AuRuNb6 (#200), recoil-free γ-ray resonance absorption by gold-197; DFT-r2SCAN; quadrupole splitting (Au) 0.00 mm/s
LaMnGaO5 (Pbam); r2SCAN+U; largest spin moment within a sphere 2.62 μB; best other order less best altermagnet -3.2 meV per magnetic atom
CsRbHgCl4 (P21/m); r2SCAN+rVV10; formation energy -1.70 eV/atom
HgBa2AsP (#36); r2SCAN with spin–orbit coupling; valence split off energy 0.14 eV; valence spin splitting 0.00 meV; valence spin splitting coefficient α 0.26 eV Å; conduction spin splitting 7 meV; conduction spin splitting coefficient α 0.36 eV Å
BiSnZr (#129); r2SCAN+rVV10; colour CIELAB (L*) 76; colour CIELAB (a*) -1; colour CIELAB (b*) -2; colour CIELAB (C*) 2
Co7Ga3 (C2/m); DFT-r2SCAN; elastic constant (C46) 31.5 GPa
AlCoMnSi (#47); DFT-r2SCAN; permittivity at 633 nm (ε1) 4.4; permittivity at 633 nm (ε2) 15
C12H25NO5 (P1); r2SCAN+rVV10; electrons per atom (filled shells, N 2p) 3.9; band centre from the valence band top (filled shells, N 2p) -6.75 eV
Ir3Lu5 (#193); DFT-r2SCAN; bulk modulus 104 GPa
Pd9CoV2 (#123); DFT-r2SCAN; nearest neighbours (V–Pd) 2.68 Å; nearest neighbours (Co–Pd) 2.73 Å; nearest neighbours (Pd–Pd) 2.73 Å
CdPbSrO4 (#10); DFT-r2SCAN; electrons per atom (filled shells, O 2p) 5.1; band centre from the valence band top (filled shells, O 2p) -1.50 eV
Sn4SeS5 (C2/m); r2SCAN+rVV10; formation energy -0.41 eV/atom
NbFeO3F (#11); DFT-HSE06; calculated least direct gap 2.78 eV
LaZnAsN (R3m); DFT-r2SCAN; calculated band gap 0.00 eV
Ba3Te3O8Br2 (#62); DFT-r2SCAN; electrons per atom (filled shells, Ba 5p) 5.9; band centre from the valence band top (filled shells, Ba 5p) -10.41 eV; electrons per atom (filled shells, Te 5s) 1.3; band centre from the valence band top (filled shells, Te 5s) -7.93 eV; electrons per atom (filled shells, Te 5p) 2.0; band centre from the valence band top (filled shells, Te 5p) -3.82 eV
BiLa2Sb4 (#115); r2SCAN+rVV10; quadrupole coupling size (Bi) 171 MHz; highest NQR line (Bi) 28.5 MHz